Relaxed structures from a DFT study of the etch step (*O)SiF3 + ClF3(g) → *OClF2 + SiF4(g) (ClF3 breaking the last Si-O back bond; once the site has reacted with 1 HF) on α-quartz SiO2(0001) with 9.7 F per nm²

They can include metastable forms, forms that only their symmetry keeps from distorting, and reference structures, such as a clean host or a free molecule. Many lattices were held, and may come from another functional. Learned potentials proposed many of the starting structures, and made any amorphous part.

A slab (1 Cl, 18 F, 15 H, 70 O and 35 Si atoms), relaxed in r2SCAN+rVV10 with the first 56 atoms held:
139
Lattice="12.8783 0 0 -6.4392 11.153 0 0 0 27.5" pbc="T T F"
O 4.898 0.035 6
H 0.004 0.703 6.009
O 0.299 1.628 6
H 8.283 2.296 6.009
O 8.578 3.221 6
H 3.683 3.89 6.009
O 3.978 4.815 6
H -0.916 5.483 6.009
O -0.621 6.408 6
H 7.363 7.076 6.009
O 7.658 8.001 6
H 2.764 8.669 6.009
O 3.058 9.595 6
H -1.836 10.263 6.009
H 6.634 0.006 6.192
H 2.035 1.599 6.192
H 10.314 3.192 6.192
H 5.714 4.786 6.192
H 1.115 6.379 6.192
H -3.484 7.972 6.192
H 4.794 9.565 6.192
O 7.541 0.274 6.441
O 2.942 1.867 6.441
O -1.658 3.46 6.441
O 6.621 5.053 6.441
O 2.022 6.647 6.441
O -2.578 8.24 6.441
O 5.701 9.833 6.441
Si 4.106 0.968 7.098
Si -0.493 2.562 7.098
Si 7.786 4.155 7.098
Si 3.187 5.748 7.098
Si -1.413 7.341 7.098
Si 6.866 8.935 7.098
Si 2.267 10.528 7.098
O 9.677 0.513 7.697
O 5.077 2.107 7.697
O 0.478 3.7 7.697
O 8.757 5.293 7.697
O 4.157 6.887 7.697
O -0.442 8.48 7.697
O -5.042 10.073 7.697
O -0.869 1.538 8.291
O 7.41 3.131 8.291
O 2.81 4.724 8.291
O -1.789 6.317 8.291
O 6.49 7.911 8.291
O 1.891 9.504 8.291
O -2.709 11.097 8.291
Si 10.744 0.739 8.89
Si 6.144 2.333 8.89
Si 1.545 3.926 8.89
Si -3.054 5.519 8.89
Si 5.225 7.113 8.89
Si 0.625 8.706 8.89
Si -3.974 10.299 8.89
O 1.115 7.277 9.449
O -3.473 8.873 9.429
O 6.607 0.916 9.508
O 2.062 2.516 9.493
O 10.317 4.115 9.515
O 5.726 5.709 9.5
O 4.812 10.488 9.503
O 10.044 1.578 10.085
O 5.45 3.178 10.084
O 0.875 4.751 10.103
O 9.103 6.362 10.076
O 4.524 7.952 10.086
O -0.059 9.531 10.097
O -4.667 11.127 10.092
Si 1.747 1.475 10.69
Si 9.993 3.067 10.704
Si 5.403 4.666 10.693
Si 0.825 6.26 10.668
Si -3.736 7.867 10.661
Si 4.475 9.444 10.691
Si -0.16 11.025 10.704
O 4.815 0.084 11.332
O 0.265 1.747 11.28
O 8.533 3.322 11.337
O 3.943 4.936 11.322
O -0.617 6.467 11.331
O 3.015 9.731 11.309
O 7.738 8.225 11.37
O -2.562 8.06 11.723
O 1.938 6.531 11.806
O 7.386 0.083 11.871
O 2.793 1.617 11.906
O -1.792 3.237 11.889
O 6.493 4.86 11.872
O 5.568 9.607 11.879
Si -0.464 2.548 12.477
Si 7.78 4.137 12.517
Si 3.211 5.812 12.467
Si -1.355 7.337 12.48
Si 6.87 8.908 12.526
Si 2.265 10.551 12.485
Si 4.043 0.812 12.572
O 9.676 0.552 13.079
O 0.499 3.668 13.116
O 8.749 5.261 13.146
O 4.191 6.932 13.083
O -0.36 8.445 13.1
O 5.045 1.957 13.161
O -5.206 10.167 13.273
H -5.762 10.946 13.457
O -0.802 1.456 13.639
O 7.349 3.119 13.693
O 2.765 4.867 13.689
O -1.781 6.321 13.656
O 6.536 7.829 13.655
O 1.924 9.556 13.707
O -2.819 10.952 13.705
F -3.308 8.624 14.101
Si 10.8 0.664 14.221
Si 6.196 2.162 14.252
Si 1.576 3.98 14.268
Si -2.973 5.442 14.253
Si 5.298 7.016 14.252
Si 0.741 8.624 14.254
F 10.494 4.026 14.638
F 4.889 10.39 14.634
F 6.846 0.787 14.67
F 5.782 5.577 14.669
F 1.355 7.23 14.652
Si -3.844 10.034 14.714
F 2.252 2.672 14.808
F 1.879 0.331 15.295
F 10.224 1.347 15.502
F 0.856 4.651 15.485
F 4.692 7.692 15.523
F 5.574 2.747 15.574
F 9.32 6.058 15.563
F -4.928 9.246 15.642
F 0.107 9.227 15.551
F -2.669 10.119 16.008
Cl 3.455 0.809 16.822
F 3.12 2.278 17.45
F 4.788 0.59 17.699

A slab (1 Cl, 18 F, 15 H, 70 O and 35 Si atoms), relaxed in r2SCAN+rVV10 with the first 56 atoms held:
139
Lattice="12.8783 0 0 -6.4392 11.153 0 0 0 27.5" pbc="T T F"
O 4.898 0.035 6
H 0.004 0.703 6.009
O 0.299 1.628 6
H 8.283 2.296 6.009
O 8.578 3.221 6
H 3.683 3.89 6.009
O 3.978 4.815 6
H -0.916 5.483 6.009
O -0.621 6.408 6
H 7.363 7.076 6.009
O 7.658 8.001 6
H 2.764 8.669 6.009
O 3.058 9.595 6
H -1.836 10.263 6.009
H 6.634 0.006 6.192
H 2.035 1.599 6.192
H 10.314 3.192 6.192
H 5.714 4.786 6.192
H 1.115 6.379 6.192
H -3.484 7.972 6.192
H 4.794 9.565 6.192
O 7.541 0.274 6.441
O 2.942 1.867 6.441
O -1.658 3.46 6.441
O 6.621 5.053 6.441
O 2.022 6.647 6.441
O -2.578 8.24 6.441
O 5.701 9.833 6.441
Si 4.106 0.968 7.098
Si -0.493 2.562 7.098
Si 7.786 4.155 7.098
Si 3.187 5.748 7.098
Si -1.413 7.341 7.098
Si 6.866 8.935 7.098
Si 2.267 10.528 7.098
O 9.677 0.513 7.697
O 5.077 2.107 7.697
O 0.478 3.7 7.697
O 8.757 5.293 7.697
O 4.157 6.887 7.697
O -0.442 8.48 7.697
O -5.042 10.073 7.697
O -0.869 1.538 8.291
O 7.41 3.131 8.291
O 2.81 4.724 8.291
O -1.789 6.317 8.291
O 6.49 7.911 8.291
O 1.891 9.504 8.291
O -2.709 11.097 8.291
Si 10.744 0.739 8.89
Si 6.144 2.333 8.89
Si 1.545 3.926 8.89
Si -3.054 5.519 8.89
Si 5.225 7.113 8.89
Si 0.625 8.706 8.89
Si -3.974 10.299 8.89
O 6.645 0.918 9.481
O 2.053 2.529 9.523
O 10.33 4.109 9.483
O 5.729 5.702 9.486
O 1.119 7.292 9.479
O -3.488 8.888 9.503
O 4.8 10.476 9.479
O 10.05 1.577 10.088
O 5.458 3.168 10.095
O 0.834 4.764 10.078
O 9.124 6.357 10.09
O 4.5 7.941 10.071
O -0.077 9.54 10.087
O -4.673 11.145 10.073
Si 1.72 1.471 10.707
Si 10.014 3.075 10.684
Si 5.404 4.669 10.685
Si 0.787 6.258 10.674
Si -3.824 7.853 10.702
Si 4.448 9.437 10.669
Si -0.135 11.039 10.677
O 2.966 9.723 11.245
O 4.837 0.172 11.278
O 0.248 1.742 11.302
O 8.549 3.352 11.302
O 3.936 4.929 11.298
O -0.679 6.526 11.292
O 7.596 8.117 11.333
O 1.877 6.461 11.849
O 7.374 0.083 11.875
O 2.797 1.636 11.908
O -1.772 3.277 11.858
O 6.5 4.87 11.861
O -2.73 8.04 11.883
O 5.5 9.61 11.871
Si 4.11 0.925 12.512
Si -0.476 2.555 12.495
Si 7.806 4.165 12.483
Si 3.199 5.776 12.464
Si -1.407 7.348 12.478
Si 6.86 8.996 12.493
Si 2.267 10.537 12.453
O 9.681 0.523 13.046
O 4.174 6.931 13.028
O -5.175 10.256 12.998
O 0.515 3.681 13.098
O 8.784 5.279 13.131
O -0.42 8.476 13.083
O 5.057 2.06 13.172
H -4.275 10.207 13.362
O -2.653 10.917 13.631
O -0.884 1.559 13.695
O 7.414 3.14 13.667
O 2.819 4.795 13.687
O -1.771 6.35 13.697
O 6.482 7.987 13.715
O 1.916 9.519 13.659
Si 10.774 0.671 14.223
Si 1.633 3.875 14.239
Si -2.924 5.379 14.23
Si 5.266 7.068 14.208
Si 0.717 8.621 14.213
Si 6.225 2.262 14.261
F 10.561 3.962 14.543
F 5.807 5.634 14.577
F 1.272 7.214 14.64
F 6.808 0.849 14.673
F 2.252 2.491 14.662
F 4.857 10.408 14.657
F -3.982 8.573 15.192
Cl -2.254 11.067 15.392
F 10.105 1.323 15.48
F 0.981 4.495 15.52
F 4.575 7.664 15.48
F 0.086 9.275 15.495
F 5.635 2.901 15.56
F 9.395 5.911 15.595
F 2.606 0.13 15.69
F 7.162 7.181 16.49
Si -4.893 8.506 16.473
F 6.995 9.71 16.471
F 4.445 0.034 17.082
F -3.967 8.573 17.724

A slab (1 Cl, 18 F, 15 H, 70 O and 35 Si atoms), relaxed in r2SCAN+rVV10 with the first 56 atoms held:
139
Lattice="12.8783 0 0 -6.4392 11.153 0 0 0 27.5" pbc="T T F"
O 4.898 0.035 6
H 0.004 0.703 6.009
O 0.299 1.628 6
H 8.283 2.296 6.009
O 8.578 3.221 6
H 3.683 3.89 6.009
O 3.978 4.815 6
H -0.916 5.483 6.009
O -0.621 6.408 6
H 7.363 7.076 6.009
O 7.658 8.001 6
H 2.764 8.669 6.009
O 3.058 9.595 6
H -1.836 10.263 6.009
H 6.634 0.006 6.192
H 2.035 1.599 6.192
H 10.314 3.192 6.192
H 5.714 4.786 6.192
H 1.115 6.379 6.192
H -3.484 7.972 6.192
H 4.794 9.565 6.192
O 7.541 0.274 6.441
O 2.942 1.867 6.441
O -1.658 3.46 6.441
O 6.621 5.053 6.441
O 2.022 6.647 6.441
O -2.578 8.24 6.441
O 5.701 9.833 6.441
Si 4.106 0.968 7.098
Si -0.493 2.562 7.098
Si 7.786 4.155 7.098
Si 3.187 5.748 7.098
Si -1.413 7.341 7.098
Si 6.866 8.935 7.098
Si 2.267 10.528 7.098
O 9.677 0.513 7.697
O 5.077 2.107 7.697
O 0.478 3.7 7.697
O 8.757 5.293 7.697
O 4.157 6.887 7.697
O -0.442 8.48 7.697
O -5.042 10.073 7.697
O -0.869 1.538 8.291
O 7.41 3.131 8.291
O 2.81 4.724 8.291
O -1.789 6.317 8.291
O 6.49 7.911 8.291
O 1.891 9.504 8.291
O -2.709 11.097 8.291
Si 10.744 0.739 8.89
Si 6.144 2.333 8.89
Si 1.545 3.926 8.89
Si -3.054 5.519 8.89
Si 5.225 7.113 8.89
Si 0.625 8.706 8.89
Si -3.974 10.299 8.89
O 6.634 0.92 9.495
O 2.049 2.523 9.514
O 10.321 4.108 9.488
O 5.73 5.705 9.491
O 1.127 7.297 9.491
O -3.459 8.893 9.487
O 4.796 10.476 9.485
O 10.045 1.575 10.087
O 5.451 3.175 10.085
O 0.847 4.765 10.084
O 9.125 6.366 10.084
O 4.489 7.937 10.067
O -0.078 9.541 10.086
O -4.678 11.14 10.076
Si 1.718 1.47 10.7
Si 9.99 3.071 10.683
Si 5.402 4.67 10.688
Si 0.806 6.259 10.688
Si -3.796 7.866 10.69
Si 4.431 9.431 10.664
Si -0.139 11.035 10.689
O 2.952 9.717 11.243
O 4.832 0.142 11.305
O 0.243 1.745 11.299
O 8.523 3.338 11.296
O 3.94 4.935 11.308
O -0.66 6.52 11.306
O 7.62 8.176 11.293
O 7.378 0.083 11.88
O 2.791 1.643 11.903
O -1.806 3.269 11.868
O 6.492 4.874 11.867
O 1.897 6.451 11.868
O -2.707 8.04 11.872
O 5.476 9.587 11.875
Si 4.131 0.979 12.498
Si -0.491 2.569 12.477
Si 7.807 4.177 12.479
Si 3.206 5.752 12.497
Si -1.393 7.347 12.487
Si 6.85 8.975 12.47
Si 2.263 10.526 12.461
O 5.115 2.161 13.024
O -5.1 10.189 12.99
O 9.698 0.5 13.055
O 0.484 3.706 13.079
O 8.795 5.307 13.07
O 4.176 6.881 13.115
O -0.403 8.476 13.084
O -0.869 1.565 13.688
O 7.433 3.182 13.697
O 2.819 4.725 13.685
O -1.765 6.345 13.698
O 6.511 7.95 13.674
O 1.924 9.513 13.671
O 3.88 0.018 13.76
H -5.403 10.648 13.784
Si 10.791 0.671 14.223
Si 6.214 2.279 14.195
Si 1.601 3.846 14.227
Si -2.985 5.464 14.239
Si 0.73 8.601 14.222
Si 5.303 7.074 14.254
F 6.759 0.861 14.608
F 2.152 2.424 14.637
F 1.296 7.184 14.607
F 4.956 10.431 14.646
F 10.444 4.052 14.668
F 5.875 5.669 14.683
F -2.864 8.917 14.978
Si -2.964 10.475 15.13
F 10.131 1.298 15.493
F 5.553 2.894 15.483
F 0.967 4.466 15.517
F 9.242 6.118 15.502
F 4.682 7.763 15.51
F 0.111 9.225 15.517
F -4.442 10.827 15.542
F -2.025 10.945 16.283
F 3.69 5.52 16.782
Cl 3.557 3.844 17.17
F 3.312 2.2 17.603
F 2.332 4.226 18.142

A slab (1 Cl, 18 F, 15 H, 70 O and 35 Si atoms), relaxed in r2SCAN+rVV10 with the first 56 atoms held:
139
Lattice="12.8783 0 0 -6.4392 11.153 0 0 0 27.5" pbc="T T F"
O 4.898 0.035 6
H 0.004 0.703 6.009
O 0.299 1.628 6
H 8.283 2.296 6.009
O 8.578 3.221 6
H 3.683 3.89 6.009
O 3.978 4.815 6
H -0.916 5.483 6.009
O -0.621 6.408 6
H 7.363 7.076 6.009
O 7.658 8.001 6
H 2.764 8.669 6.009
O 3.058 9.595 6
H -1.836 10.263 6.009
H 6.634 0.006 6.192
H 2.035 1.599 6.192
H 10.314 3.192 6.192
H 5.714 4.786 6.192
H 1.115 6.379 6.192
H -3.484 7.972 6.192
H 4.794 9.565 6.192
O 7.541 0.274 6.441
O 2.942 1.867 6.441
O -1.658 3.46 6.441
O 6.621 5.053 6.441
O 2.022 6.647 6.441
O -2.578 8.24 6.441
O 5.701 9.833 6.441
Si 4.106 0.968 7.098
Si -0.493 2.562 7.098
Si 7.786 4.155 7.098
Si 3.187 5.748 7.098
Si -1.413 7.341 7.098
Si 6.866 8.935 7.098
Si 2.267 10.528 7.098
O 9.677 0.513 7.697
O 5.077 2.107 7.697
O 0.478 3.7 7.697
O 8.757 5.293 7.697
O 4.157 6.887 7.697
O -0.442 8.48 7.697
O -5.042 10.073 7.697
O -0.869 1.538 8.291
O 7.41 3.131 8.291
O 2.81 4.724 8.291
O -1.789 6.317 8.291
O 6.49 7.911 8.291
O 1.891 9.504 8.291
O -2.709 11.097 8.291
Si 10.744 0.739 8.89
Si 6.144 2.333 8.89
Si 1.545 3.926 8.89
Si -3.054 5.519 8.89
Si 5.225 7.113 8.89
Si 0.625 8.706 8.89
Si -3.974 10.299 8.89
O 6.636 0.92 9.494
O 2.05 2.523 9.509
O 10.323 4.109 9.49
O 5.729 5.704 9.49
O 1.126 7.297 9.491
O -3.464 8.894 9.491
O 4.797 10.476 9.484
O 10.047 1.575 10.088
O 5.45 3.172 10.085
O 0.848 4.764 10.085
O 9.123 6.367 10.084
O 4.491 7.937 10.068
O -0.076 9.541 10.087
O -4.68 11.142 10.074
Si 1.722 1.473 10.699
Si 9.994 3.072 10.685
Si 5.399 4.667 10.685
Si 0.805 6.258 10.688
Si -3.798 7.864 10.695
Si 4.431 9.431 10.664
Si -0.137 11.035 10.688
O 2.952 9.716 11.243
O 4.836 0.14 11.307
O 0.253 1.756 11.307
O 8.526 3.34 11.296
O 3.933 4.927 11.301
O -0.662 6.519 11.305
O 7.62 8.17 11.306
O 7.38 0.083 11.881
O 2.802 1.645 11.892
O -1.802 3.269 11.871
O 6.489 4.871 11.864
O 1.895 6.451 11.868
O -2.707 8.039 11.874
O 5.476 9.587 11.875
Si 4.135 0.98 12.498
Si -0.486 2.576 12.487
Si 7.806 4.179 12.477
Si 3.204 5.744 12.491
Si -1.395 7.343 12.488
Si 6.849 8.98 12.475
Si 2.264 10.525 12.462
O 5.119 2.159 13.028
O -5.1 10.193 12.991
O 9.698 0.499 13.055
O 0.477 3.716 13.102
O 8.79 5.313 13.067
O 4.186 6.872 13.097
O -0.404 8.472 13.086
O -0.866 1.558 13.687
O 7.437 3.184 13.696
O 2.821 4.729 13.688
O -1.768 6.342 13.699
O 6.503 7.966 13.689
O 1.924 9.51 13.67
O 3.88 0.015 13.756
H -5.415 10.675 13.767
Si 10.791 0.67 14.223
Si 6.22 2.28 14.197
Si 1.617 3.828 14.237
Si -2.99 5.461 14.237
Si 5.31 7.054 14.238
Si 0.726 8.606 14.225
F 6.767 0.862 14.61
F 2.167 2.391 14.572
F 1.291 7.194 14.628
F 4.948 10.426 14.649
F 10.433 4.046 14.66
F 5.895 5.65 14.652
F -2.873 8.924 14.989
Si -2.976 10.483 15.127
F 10.131 1.299 15.492
F 5.563 2.893 15.488
F 1.014 4.428 15.547
F 9.238 6.112 15.502
F 4.663 7.678 15.52
F 0.104 9.243 15.513
F -4.452 10.836 15.541
F -2.037 10.957 16.284
F 3.093 2.308 17.175
Cl 4.563 2.442 18.079
F 5.956 2.548 19.075
F 3.719 2.037 19.392

A slab (1 Cl, 18 F, 15 H, 70 O and 35 Si atoms), relaxed in r2SCAN+rVV10 with the first 56 atoms held:
139
Lattice="12.8783 0 0 -6.4392 11.153 0 0 0 27.5" pbc="T T F"
O 4.898 0.035 6
H 0.004 0.703 6.009
O 0.299 1.628 6
H 8.283 2.296 6.009
O 8.578 3.221 6
H 3.683 3.89 6.009
O 3.978 4.815 6
H -0.916 5.483 6.009
O -0.621 6.408 6
H 7.363 7.076 6.009
O 7.658 8.001 6
H 2.764 8.669 6.009
O 3.058 9.595 6
H -1.836 10.263 6.009
H 6.634 0.006 6.192
H 2.035 1.599 6.192
H 10.314 3.192 6.192
H 5.714 4.786 6.192
H 1.115 6.379 6.192
H -3.484 7.972 6.192
H 4.794 9.565 6.192
O 7.541 0.274 6.441
O 2.942 1.867 6.441
O -1.658 3.46 6.441
O 6.621 5.053 6.441
O 2.022 6.647 6.441
O -2.578 8.24 6.441
O 5.701 9.833 6.441
Si 4.106 0.968 7.098
Si -0.493 2.562 7.098
Si 7.786 4.155 7.098
Si 3.187 5.748 7.098
Si -1.413 7.341 7.098
Si 6.866 8.935 7.098
Si 2.267 10.528 7.098
O 9.677 0.513 7.697
O 5.077 2.107 7.697
O 0.478 3.7 7.697
O 8.757 5.293 7.697
O 4.157 6.887 7.697
O -0.442 8.48 7.697
O -5.042 10.073 7.697
O -0.869 1.538 8.291
O 7.41 3.131 8.291
O 2.81 4.724 8.291
O -1.789 6.317 8.291
O 6.49 7.911 8.291
O 1.891 9.504 8.291
O -2.709 11.097 8.291
Si 10.744 0.739 8.89
Si 6.144 2.333 8.89
Si 1.545 3.926 8.89
Si -3.054 5.519 8.89
Si 5.225 7.113 8.89
Si 0.625 8.706 8.89
Si -3.974 10.299 8.89
O 6.635 0.921 9.496
O 2.047 2.523 9.512
O 10.322 4.109 9.491
O 5.733 5.706 9.49
O 1.126 7.296 9.491
O -3.461 8.894 9.49
O 4.796 10.476 9.485
O 10.048 1.576 10.089
O 5.45 3.175 10.083
O 0.848 4.765 10.086
O 9.124 6.366 10.083
O 4.489 7.937 10.067
O -0.078 9.539 10.086
O -4.681 11.141 10.075
Si 1.718 1.471 10.699
Si 9.991 3.072 10.686
Si 5.403 4.67 10.686
Si 0.804 6.259 10.689
Si -3.799 7.865 10.692
Si 4.43 9.431 10.664
Si -0.141 11.033 10.687
O 2.95 9.717 11.242
O 4.827 0.137 11.296
O 0.247 1.75 11.305
O 8.524 3.337 11.299
O 3.939 4.94 11.301
O -0.66 6.519 11.31
O 7.616 8.172 11.294
O 7.374 0.077 11.881
O 2.794 1.645 11.897
O -1.805 3.27 11.873
O 6.49 4.871 11.866
O 1.896 6.454 11.868
O -2.71 8.037 11.875
O 5.474 9.585 11.876
Si 4.134 0.978 12.491
Si -0.493 2.567 12.484
Si 7.803 4.174 12.482
Si 3.21 5.757 12.491
Si -1.397 7.345 12.49
Si 6.848 8.973 12.471
Si 2.259 10.521 12.463
O 5.121 2.156 13.011
O -5.1 10.187 12.987
O 9.693 0.494 13.058
O 0.48 3.701 13.102
O 8.789 5.308 13.07
O 4.177 6.885 13.112
O -0.409 8.474 13.09
O 3.881 0.013 13.75
O -0.875 1.561 13.69
O 7.43 3.181 13.7
O 2.824 4.728 13.677
O -1.771 6.343 13.701
O 6.509 7.953 13.678
O 1.923 9.503 13.67
H -5.388 10.634 13.793
Si 10.786 0.667 14.226
Si 6.208 2.277 14.197
Si 1.628 3.823 14.218
Si -2.998 5.473 14.244
Si 0.725 8.6 14.227
Si 5.301 7.075 14.256
F 6.761 0.857 14.599
F 2.196 2.403 14.605
F 1.282 7.181 14.62
F 10.426 4.064 14.691
F 5.867 5.67 14.687
F 4.951 10.429 14.654
F -2.836 8.937 15.017
Si -2.956 10.497 15.135
F 10.128 1.299 15.495
F 5.532 2.883 15.473
F 1.033 4.414 15.547
F 9.224 6.144 15.495
F 4.673 7.764 15.509
F 0.111 9.232 15.521
F -4.443 10.834 15.534
F -2.033 11.01 16.282
F 3.624 5.596 16.874
Cl 3.267 3.959 17.284
F 3.023 2.312 17.712
F 4.713 3.878 17.984

A slab (1 Cl, 18 F, 15 H, 70 O and 35 Si atoms), relaxed in r2SCAN+rVV10 with the first 56 atoms held:
139
Lattice="12.8783 0 0 -6.4392 11.153 0 0 0 27.5" pbc="T T F"
O 4.898 0.035 6
H 0.004 0.703 6.009
O 0.299 1.628 6
H 8.283 2.296 6.009
O 8.578 3.221 6
H 3.683 3.89 6.009
O 3.978 4.815 6
H -0.916 5.483 6.009
O -0.621 6.408 6
H 7.363 7.076 6.009
O 7.658 8.001 6
H 2.764 8.669 6.009
O 3.058 9.595 6
H -1.836 10.263 6.009
H 6.634 0.006 6.192
H 2.035 1.599 6.192
H 10.314 3.192 6.192
H 5.714 4.786 6.192
H 1.115 6.379 6.192
H -3.484 7.972 6.192
H 4.794 9.565 6.192
O 7.541 0.274 6.441
O 2.942 1.867 6.441
O -1.658 3.46 6.441
O 6.621 5.053 6.441
O 2.022 6.647 6.441
O -2.578 8.24 6.441
O 5.701 9.833 6.441
Si 4.106 0.968 7.098
Si -0.493 2.562 7.098
Si 7.786 4.155 7.098
Si 3.187 5.748 7.098
Si -1.413 7.341 7.098
Si 6.866 8.935 7.098
Si 2.267 10.528 7.098
O 9.677 0.513 7.697
O 5.077 2.107 7.697
O 0.478 3.7 7.697
O 8.757 5.293 7.697
O 4.157 6.887 7.697
O -0.442 8.48 7.697
O -5.042 10.073 7.697
O -0.869 1.538 8.291
O 7.41 3.131 8.291
O 2.81 4.724 8.291
O -1.789 6.317 8.291
O 6.49 7.911 8.291
O 1.891 9.504 8.291
O -2.709 11.097 8.291
Si 10.744 0.739 8.89
Si 6.144 2.333 8.89
Si 1.545 3.926 8.89
Si -3.054 5.519 8.89
Si 5.225 7.113 8.89
Si 0.625 8.706 8.89
Si -3.974 10.299 8.89
O 6.633 0.918 9.49
O 2.047 2.522 9.509
O 10.323 4.111 9.496
O 5.73 5.706 9.493
O 1.128 7.296 9.489
O -3.464 8.893 9.491
O 4.796 10.476 9.483
O 10.051 1.577 10.089
O 5.451 3.173 10.084
O 0.848 4.765 10.086
O 9.122 6.367 10.083
O 4.491 7.938 10.067
O -0.08 9.539 10.085
O -4.68 11.141 10.074
Si 1.715 1.471 10.697
Si 9.997 3.072 10.691
Si 5.404 4.667 10.688
Si 0.807 6.26 10.687
Si -3.798 7.864 10.694
Si 4.43 9.433 10.664
Si -0.142 11.034 10.684
O 2.952 9.718 11.243
O 4.827 0.141 11.297
O 0.245 1.747 11.302
O 8.53 3.335 11.306
O 3.937 4.927 11.304
O -0.659 6.522 11.305
O 7.621 8.169 11.307
O 7.376 0.083 11.873
O 2.789 1.649 11.897
O -1.797 3.269 11.877
O 6.495 4.868 11.865
O 1.898 6.453 11.866
O -2.707 8.039 11.874
O 5.477 9.59 11.874
Si 4.135 0.994 12.484
Si -0.485 2.565 12.489
Si 7.806 4.171 12.488
Si 3.208 5.75 12.49
Si -1.394 7.345 12.487
Si 6.849 8.981 12.474
Si 2.261 10.531 12.459
O 5.118 2.177 12.996
O -5.097 10.194 12.99
O 9.693 0.506 13.051
O 0.496 3.689 13.106
O 8.79 5.306 13.077
O 4.189 6.88 13.093
O -0.407 8.477 13.087
O -0.867 1.548 13.689
O 7.431 3.176 13.705
O 2.822 4.739 13.689
O -1.765 6.342 13.696
O 6.503 7.973 13.692
O 1.921 9.518 13.669
H -5.435 10.694 13.744
O 3.88 0.037 13.752
Si 10.78 0.672 14.227
Si 6.2 2.279 14.19
Si 1.619 3.847 14.249
Si -2.99 5.469 14.245
Si 5.309 7.059 14.239
Si 0.723 8.615 14.224
F 6.717 0.839 14.566
F 5.894 5.654 14.65
F 1.289 7.203 14.629
F 2.189 2.434 14.661
F 10.437 4.061 14.684
F 4.93 10.426 14.655
F -2.854 8.93 14.971
Si -2.975 10.486 15.109
F 10.123 1.312 15.489
F 5.51 2.876 15.464
F 0.991 4.476 15.535
F 9.24 6.146 15.497
F 4.658 7.681 15.519
F 0.101 9.25 15.514
F -4.447 10.833 15.539
F -2.045 10.97 16.276
F 7.518 1.512 17.215
Cl 6.061 1.248 18.11
F 4.667 1.067 19.095
F 6.711 2.129 19.294

A slab (1 Cl, 14 F, 15 H, 70 O and 34 Si atoms), relaxed in r2SCAN+rVV10 with the first 56 atoms held:
134
Lattice="12.8783 0 0 -6.4392 11.153 0 0 0 27.5" pbc="T T F"
O 4.898 0.035 6
H 0.004 0.703 6.009
O 0.299 1.628 6
H 8.283 2.296 6.009
O 8.578 3.221 6
H 3.683 3.89 6.009
O 3.978 4.815 6
H -0.916 5.483 6.009
O -0.621 6.408 6
H 7.363 7.076 6.009
O 7.658 8.001 6
H 2.764 8.669 6.009
O 3.058 9.595 6
H -1.836 10.263 6.009
H 6.634 0.006 6.192
H 2.035 1.599 6.192
H 10.314 3.192 6.192
H 5.714 4.786 6.192
H 1.115 6.379 6.192
H -3.484 7.972 6.192
H 4.794 9.565 6.192
O 7.541 0.274 6.441
O 2.942 1.867 6.441
O -1.658 3.46 6.441
O 6.621 5.053 6.441
O 2.022 6.647 6.441
O -2.578 8.24 6.441
O 5.701 9.833 6.441
Si 4.106 0.968 7.098
Si -0.493 2.562 7.098
Si 7.786 4.155 7.098
Si 3.187 5.748 7.098
Si -1.413 7.341 7.098
Si 6.866 8.935 7.098
Si 2.267 10.528 7.098
O 9.677 0.513 7.697
O 5.077 2.107 7.697
O 0.478 3.7 7.697
O 8.757 5.293 7.697
O 4.157 6.887 7.697
O -0.442 8.48 7.697
O -5.042 10.073 7.697
O -0.869 1.538 8.291
O 7.41 3.131 8.291
O 2.81 4.724 8.291
O -1.789 6.317 8.291
O 6.49 7.911 8.291
O 1.891 9.504 8.291
O -2.709 11.097 8.291
Si 10.744 0.739 8.89
Si 6.144 2.333 8.89
Si 1.545 3.926 8.89
Si -3.054 5.519 8.89
Si 5.225 7.113 8.89
Si 0.625 8.706 8.89
Si -3.974 10.299 8.89
O 6.686 0.924 9.46
O 2.061 2.535 9.549
O 10.322 4.109 9.488
O 5.714 5.701 9.496
O 1.124 7.302 9.502
O -3.466 8.894 9.486
O 4.794 10.477 9.486
O 10.037 1.573 10.081
O 5.45 3.16 10.093
O 0.848 4.767 10.079
O 9.11 6.372 10.077
O 4.488 7.94 10.066
O -0.081 9.549 10.078
O -4.685 11.147 10.07
Si 1.705 1.466 10.718
Si 9.967 3.07 10.674
Si 5.388 4.659 10.689
Si 0.81 6.255 10.695
Si -3.787 7.87 10.698
Si 4.423 9.433 10.666
Si -0.123 11.052 10.651
O 4.831 0.243 11.182
O 2.941 9.726 11.243
O 0.231 1.765 11.303
O 8.494 3.339 11.264
O 3.92 4.898 11.31
O -0.654 6.484 11.319
O 7.659 8.22 11.353
O -2.661 8.031 11.836
O 7.349 0.081 11.883
O -1.847 3.259 11.876
O 6.469 4.863 11.873
O 1.907 6.45 11.869
O 5.464 9.592 11.877
O 2.745 1.571 11.972
Si 4.132 0.926 12.463
Si -0.517 2.587 12.477
Si 7.773 4.134 12.477
Si 3.202 5.727 12.502
Si -1.389 7.315 12.496
Si 6.85 9.028 12.499
Si 2.246 10.537 12.458
O 9.676 0.523 13.039
O -5.175 10.301 13.016
O 5.03 2.067 13.149
O 0.426 3.749 13.074
O 8.758 5.252 13.096
O 4.203 6.839 13.104
O -0.371 8.412 13.102
O -2.332 10.696 13.42
O 7.387 3.086 13.635
H -5.64 10.903 13.609
O -0.874 1.554 13.678
O 2.785 4.712 13.69
O -1.794 6.307 13.689
O 6.494 8.007 13.701
O 1.916 9.538 13.679
Si 10.76 0.691 14.214
Si 1.525 3.896 14.245
Si -3.007 5.425 14.245
Si 5.327 7.059 14.241
Si 0.746 8.599 14.239
Si 6.176 2.252 14.276
F -3.229 8.803 14.511
F 6.753 0.854 14.715
F 1.971 2.459 14.701
F 10.441 4.016 14.666
F 5.952 5.675 14.655
F 1.371 7.215 14.653
F 4.906 10.447 14.656
Cl -2.846 10.45 14.942
F 4.019 0.94 15.423
F 10.106 1.336 15.478
F 5.635 3.018 15.524
F 0.892 4.596 15.493
F 9.237 6.068 15.521
F 4.658 7.669 15.519
F 0.104 9.218 15.526
